Calculated properties

At the DFT-PBEsol level, cubic GeTiO3 shows a volume of 11 Å³ per atom.